Calculated properties

Within r²SCAN, LaThN$_2$I (space group P2$_1$/m, #11) (2 GPa) is found to have a lowest optical phonon frequency at Γ (imaginary shown as negative) of 42.74 1/cm.